Calculated properties

| formula | symmetry | case | functional | remark | result |
|---|---|---|---|---|---|
| HfZrO4 (HZO) | No. 7 | strontium replacing hafnium, polar orthorhombic phase, Hf and Zr in alternate (001) planes, charge 0, atom: Sr with 8 O at 2.34 to 2.88 Å, part of the defect | HSE06 ΔSCF on r2SCAN geometries | such values missed their lab check, which had only other elements | core-level Sr 3d binding-energy shift (relative to Sr on Hf's site at charge -2) 1.30 eV |
| baddeleyite-type hafnia | - | strontium–sulfur defect pair (Sr(Hf)–S(O)), charge 0, on the O site with 3 Hf at 2.04 to 2.14 Å, atom: Sr with 6 O at 2.26 to 2.48 Å and 1 S at 2.72 Å, part of the defect | PBEsol ΔSCF on r2SCAN geometries | such values missed their lab check, which had only other elements | core-level Sr 3d binding-energy shift (relative to Sr on Hf's site at charge -2) 1.00 eV |
| hexagonal La2O3 | P-3m1 | Al on La's site next to Sr on La's site, charge -1, atom: Sr with 7 O at 2.40 to 2.83 Å, part of the defect | r2SCAN ΔSCF | such values missed their lab check, which had only other elements | core-level Sr 3d binding-energy shift (relative to Sr on La's site at charge -1) 0.05 eV; initial-state part of the Sr 3d shift (relative to Sr on La's site at charge -1) 0.05 eV; final-state (screening) part of the Sr 3d shift (relative to Sr on La's site at charge -1) 0.00 eV |